Computed values

Compound  Symmetry  Case  Functional  Remark  Surface energy γ relative to the bulk crystal and gas-phase H2 [J/m^2]
(10-10) 4H-silicon carbide surface  -  H-terminated 10.7 Å slab  DFT-PBE  -  -0.066
cubic diamond (carbon)  -  (110) slab, H-terminated 5.1 Å slab  DFT-PBEsol  doubtful: it includes the strain energy of another functional's geometry  -0.802
(110) zinc-blende SiGe surface  -  H-terminated 7.9 Å slab  vdW-DF-cx  -  0.303
SnSi2Ge3  Imm2  (010) surface, 18.2 Å film, hydrogen-capped  PET-OMAD-S (machine-learned potential)  -  0.227